Formula & Case & Method & Remark & Absolute IR intensity A per cell (E-field perpendicular to the surface) [km/mol] \\
\hline
α-cristobalite SiO₂(101) with a surface NH₂ density of 4.9 nm⁻² & band of the symmetric N-H stretch of NH2 bonded to Hf and Si (one mode per cell) at the reacting site after the step N-H* + HfCl4 → N-HfCl3* + HCl, cell covering 1.6 square nanometres & rev-vdW-DF2 & not checked against measurements; one of several forms of this termination; the product may have lower forms & 0.3 \\